Calculated properties

r²SCAN+rVV10 gives bis(tert-butylimido)bis(dimethylamido)molybdenum adsorbed on clean (001) surface of C54-type TiSi₂ (in-plane cell area 1.57 nm²) (remark: includes a rearrangement of the surface; the adsorbed molecule has a nearly broken bond; the slab has a lower form) a shortest distance from the molecule's Mo to the surface's Si of 2.40 Å, a shortest distance from the molecule's N to the surface's Ti of 1.96 Å, a shortest distance from the molecule's N to the surface's Si of 1.93 Å, an elongation of the molecule's most stretched Mo-N bond on adsorption of 25 % and a net Bader charge of the adsorbed molecule of -2.15 e.